Computed values

Al3 Fe2 Pd1 (C2/m, No. 12) was studied in DFT-r2SCAN, where its maximum on-site magnetic moment equals 2.21 Bohr magnetons, its saturation magnetization equals 0.00 T and its absolute spin polarisation at the Fermi level equals 0.00 %. Within DFT-r2SCAN, Fe3 O12 Sc5 (P-6m2, No. 187) is found to have a maximum on-site magnetic moment of 3.67 Bohr magnetons, a saturation magnetization of 0.00 T and an energy change from FM to the most stable non-FM ordering of -296 meV per magnetic atom. Within DFT-r2SCAN, CrAgAl2 (P4/mmm) is found to have a maximum on-site magnetic moment of 3.17 Bohr magnetons, a saturation magnetization of 0.00 T, an absolute spin polarisation at the Fermi level of 0.00 % and an energy change from FM to the most stable non-FM ordering of -36 meV per magnetic atom. Within r2SCAN+U, Fe10 Ni6 O21 (P-3, No. 147) is found to have a maximum on-site magnetic moment of 3.94 Bohr magnetons, a saturation magnetization of 0.00 T and an energy change from FM to the most stable non-FM ordering of -181 meV per magnetic atom. Al1 Sb2 Zr2 (P-4c2, No. 116) was studied in r2SCAN+rVV10, where its maximum on-site magnetic moment equals 0.55 Bohr magnetons, its saturation magnetization equals 0.00 T, its absolute spin polarisation at the Fermi level equals 0.00 % and its energy change from FM to the most stable non-FM ordering equals -15 meV per magnetic atom. Within DFT-r2SCAN, O8 Ru1 Sn1 Sr4 (P4/mmm, No. 123) (remark: the magnetic order is undecided) is found to have a maximum on-site magnetic moment of 1.15 Bohr magnetons, a saturation magnetization of 0.12 T, an absolute spin polarisation at the Fermi level of 94 % and an energy change from FM to the most stable non-FM ordering of 0.0 meV per magnetic atom. La3 Mn1 O3 P1 Te1 (P4/nmm, No. 129) was studied in DFT-HSE06, where its maximum on-site magnetic moment equals 4.10 Bohr magnetons and its saturation magnetization equals 0.00 T. Within DFT-r2SCAN, Li8Sr4Fe4Al4As11P (Cmm2) is found to have a maximum on-site magnetic moment of 2.78 Bohr magnetons, a saturation magnetization of 0.00 T, an absolute spin polarisation at the Fermi level of 0.00 % and an energy change from FM to the most stable non-FM ordering of -308 meV per magnetic atom. Ca1 Fe1 La1 Ni1 O6 (Pc, No. 7) was studied in r2SCAN+U, where its maximum on-site magnetic moment equals 3.18 Bohr magnetons, its saturation magnetization equals 0.52 T, its absolute spin polarisation at the Fermi level equals 100 % and its energy change from FM to the most stable non-FM ordering equals 69 meV per magnetic atom. Fe3 Pd1 (Pm-3n, No. 223) was studied in DFT-r2SCAN, where its maximum on-site magnetic moment equals 3.03 Bohr magnetons, its saturation magnetization equals 2.04 T, its absolute spin polarisation at the Fermi level equals 60 % and its energy change from FM to the most stable non-FM ordering equals 250 meV per magnetic atom. Within DFT-r2SCAN, Nb1 O4 Zr1 (I4_1md, No. 109) is found to have a maximum on-site magnetic moment of 0.47 Bohr magnetons, a saturation magnetization of 0.16 T, an absolute spin polarisation at the Fermi level of 100 % and an energy change from FM to the most stable non-FM ordering of 21.5 meV per magnetic atom. Within DFT-r2SCAN, Al8 Fe2 Mn2 Y1 (Fmmm, No. 69) is found to have a maximum on-site magnetic moment of 2.72 Bohr magnetons, a saturation magnetization of 0.52 T, an absolute spin polarisation at the Fermi level of 19 % and an energy change from FM to the most stable non-FM ordering of 23 meV per magnetic atom. Within r2SCAN+rVV10, Ta1 Te5 Y2 (P-1, No. 2) (remark: the magnetic order is undecided) is found to have a maximum on-site magnetic moment of 0.38 Bohr magnetons and a saturation magnetization of 0.01 T. CoGa2Se3 (C2/m) was studied in r2SCAN+rVV10, where its maximum on-site magnetic moment equals 1.73 Bohr magnetons, its saturation magnetization equals 0.00 T, its absolute spin polarisation at the Fermi level equals 0.00 % and its energy change from FM to the most stable non-FM ordering equals -58 meV per magnetic atom. Within r2SCAN+U, Ba1 O4 Ti2 (Amm2, No. 38) is found to have a maximum on-site magnetic moment of 0.67 Bohr magnetons, a saturation magnetization of 0.00 T and an energy change from FM to the most stable non-FM ordering of -48 meV per magnetic atom. Within DFT-HSE06, BiNbReO6 (Pc) is found to have a maximum on-site magnetic moment of 1.30 Bohr magnetons, a saturation magnetization of 0.00 T and an energy change from FM to the most stable non-FM ordering of -113 meV per magnetic atom. Within r2SCAN+rVV10, FeGa3O6 (P-6m2) is found to have a maximum on-site magnetic moment of 3.51 Bohr magnetons and an energy change from FM to the most stable non-FM ordering of -449 meV per magnetic atom. InNbRuS5 (I-4) was studied in r2SCAN+rVV10, where its maximum on-site magnetic moment equals 0.37 Bohr magnetons, its saturation magnetization equals 0.00 T and its energy change from FM to the most stable non-FM ordering equals -3 meV per magnetic atom. Mn1 Rh1 Si1 (P-62m, No. 189) was studied in DFT-r2SCAN, where its maximum on-site magnetic moment equals 3.77 Bohr magnetons, its saturation magnetization equals 1.12 T, its absolute spin polarisation at the Fermi level equals 20 % and its energy change from FM to the most stable non-FM ordering equals 40.8 meV per magnetic atom. Within DFT-r2SCAN, Al1 Ge1 Mn2 (P4/mmm, No. 123) is found to have a maximum on-site magnetic moment of 3.56 Bohr magnetons, a saturation magnetization of 0.00 T, an absolute spin polarisation at the Fermi level of 0.00 % and an energy change from FM to the most stable non-FM ordering of -120 meV per magnetic atom. Within r2SCAN+U, CoMn3O4 (Amm2) is found to have a maximum on-site magnetic moment of 3.98 Bohr magnetons, a saturation magnetization of 0.00 T and an energy change from FM to the most stable non-FM ordering of -114 meV per magnetic atom. Within DFT-r2SCAN, Co3 K1 O12 Os4 (Im-3, No. 204) is found to have a maximum on-site magnetic moment of 2.05 Bohr magnetons, a saturation magnetization of 0.00 T and an absolute spin polarisation at the Fermi level of 99 %. Ag1 Al1 Ni4 Zn4 (P4/mmm, No. 123) was studied in r2SCAN+rVV10 (remark: the magnetic order is undecided), where its maximum on-site magnetic moment equals 0.20 Bohr magnetons, its saturation magnetization equals 0.04 T, its absolute spin polarisation at the Fermi level equals 7 % and its energy change from FM to the most stable non-FM ordering equals 1 meV per magnetic atom. Within DFT-r2SCAN, Mg1 Ru1 (P4/mmm, No. 123) (remark: the magnetic order is undecided) is found to have a maximum on-site magnetic moment of 1.38 Bohr magnetons, a saturation magnetization of 0.00 T, an absolute spin polarisation at the Fermi level of 0.00 % and an energy change from FM to the most stable non-FM ordering of -3 meV per magnetic atom. B2 Co3 (P2_1/c, No. 14) was studied in DFT-r2SCAN (remark: the magnetic order is undecided), where its maximum on-site magnetic moment equals 2.08 Bohr magnetons, its saturation magnetization equals 0.55 T, its absolute spin polarisation at the Fermi level equals 44 % and its energy change from FM to the most stable non-FM ordering equals 0.0 meV per magnetic atom. α-copper arsenate (P2_1/c, No. 14) was studied in r2SCAN+U (remark: the magnetic order is undecided), where its maximum on-site magnetic moment equals 0.73 Bohr magnetons, its saturation magnetization equals 0.08 T and its energy change from FM to the most stable non-FM ordering equals -12 meV per magnetic atom. Within DFT-r2SCAN, Ba1 La1 O2 (P-6m2, No. 187) is found to have a maximum on-site magnetic moment of 0.21 Bohr magnetons, a saturation magnetization of 0.00 T, an absolute spin polarisation at the Fermi level of 0.00 % and an energy change from FM to the most stable non-FM ordering of -16 meV per magnetic atom. Within r2SCAN+rVV10, Sn3NbTe5 (P3) (remark: the magnetic order is undecided) is found to have a maximum on-site magnetic moment of 0.64 Bohr magnetons, a saturation magnetization of 0.02 T, an absolute spin polarisation at the Fermi level of 23 % and an energy change from FM to the most stable non-FM ordering of 0.0 meV per magnetic atom. Within DFT-r2SCAN, Be2 Mg1 V1 (Pmm2, No. 25) is found to have a maximum on-site magnetic moment of 1.84 Bohr magnetons, a saturation magnetization of 0.06 T and an absolute spin polarisation at the Fermi level of 2 %. Within DFT-r2SCAN, Co1 H1 Pd2 Tl1 (Pmmm, No. 47) is found to have a maximum on-site magnetic moment of 1.70 Bohr magnetons, a saturation magnetization of 0.00 T, an absolute spin polarisation at the Fermi level of 0.00 % and an energy change from FM to the most stable non-FM ordering of -79 meV per magnetic atom. As3 Cr2 Y1 (P6_3/mmc, No. 194) was studied in r2SCAN+rVV10, where its maximum on-site magnetic moment equals 2.95 Bohr magnetons, its saturation magnetization equals 0.00 T, its absolute spin polarisation at the Fermi level equals 0.00 % and its energy change from FM to the most stable non-FM ordering equals -78 meV per magnetic atom. Within DFT-r2SCAN, Al1 O4 Ru1 (I4_1md, No. 109) is found to have a maximum on-site magnetic moment of 1.41 Bohr magnetons, a saturation magnetization of 0.00 T and an energy change from FM to the most stable non-FM ordering of -154 meV per magnetic atom.